Computed values

Calculations on Sr2ZnPtO6 (R-3) with DFT-r2SCAN yield an atomic volume of 12.4 Å^3/atom.
Calculations on orthorhombic Ag₃Er₂CsTe₅ (Cmcm) with r²SCAN+rVV10 yield a shortest Ag–Te bond length of 2.75 Å, a shortest Er–Te bond length of 3.04 Å and a shortest Cs–Te bond length of 3.77 Å.
Calculations on Ba2Tb2Cu2Ti2O11 (P4/mmm) with r²SCAN+U (remark: 4f levels left out) yield a calculated minimum direct energy gap of 1.77 eV.
With r²SCAN+rVV10 shifted to the HSE06 gap, we obtain for monoclinic Sn₂ZnSe₄ (C2) a long-wavelength index of refraction of 3.36, a high-frequency dielectric constant of 11.3, a refractive index at a wavelength of 589 nm of 2.42, a Δn (long-wavelength limit) of 1.356, a 589 nm birefringence of 1.690 and a direct absorption edge (α = 1 μm⁻¹) of 1.26 eV.
Calculations on trigonal Ti₃FeS₆ (P3̄1c) with DFT-r2SCAN yield a log-log slope of magnetic moment versus volume of 0.25 and a modulus of hydrostatic compression of 71.2 GPa.
Calculations on orthorhombic Ti₂ScN₂ (Immm) with DFT-r2SCAN yield a shear modulus μ of 133 GPa, a Young's modulus (Y) of 321 GPa, a Poisson's ratio of 0.21, a density ρ of 4.54 g/cm^3, a modulus of hydrostatic compression of 177 GPa and an AU of 0.21.
With r²SCAN+rVV10 shifted to the HSE06 gap, we obtain for monoclinic KCsSiSeS₂ (C2/m) a direct absorption edge (α = 1 μm⁻¹) of 4.00 eV, a calculated onset energy in excess of the band gap Eg of 0.49 eV, a direct absorption edge (α = 10 μm⁻¹) of 4.59 eV, an absorption coefficient at 589 nm from direct transitions of 0.00 per μm and an ideal PCE at 0.5 μm absorber thickness (direct transitions only) of 0.1 %.
With DFT-r2SCAN, we obtain for orthorhombic BaH₄P₂O₈ (Pccn) a shear modulus μ of 17.9 GPa, a Young's modulus (Y) of 46.5 GPa, a Poisson's ratio of 0.30, a density ρ of 3.20 g/cm^3, a modulus of hydrostatic compression of 33.7 GPa and an AU of 0.88. As measured, BaH4P2O8 (Pccn) has a density of 3.21 g/cm³ (orthorhombic, single crystal).
With r²SCAN+U, we obtain for triclinic Fe₂Co₂CaBaO₇ (P1) a Pugh's ductility index (B/G) of 2.85, a P-wave velocity VP of 5.60 km s⁻¹, a transverse sound velocity of 2.74 km s⁻¹, a Debye sound velocity vD of 3.07 km s⁻¹, a characteristic Debye temperature Θ of 380 K and a minimum lattice thermal conductivity of 1.1 W/m-K.
Calculations on orthorhombic LaBO₃ (Pnma) with r²SCAN shifted to the HSE06 gap yield a direct absorption edge (α = 1 μm⁻¹) of 6.79 eV, a calculated onset energy in excess of the band gap Eg of 0.11 eV, a direct absorption edge (α = 10 μm⁻¹) of 7.05 eV, an absorption coefficient at 589 nm from direct transitions of 0.00 per μm and an ideal PCE at 0.5 μm absorber thickness (direct transitions only) of 0.0 %.
With DFT-r2SCAN, we obtain for rhombohedral Zn₂Ba₂FrF₉ (R3m) an atomic volume of 15.4 Å^3/atom.
With r²SCAN+U, we obtain for tetragonal TiZrCrO₆ (P4₂nm) an O 2p orbital occupancy per atom of 4.9 and an occupied O 2p band center relative to the valence band maximum of -2.90 eV.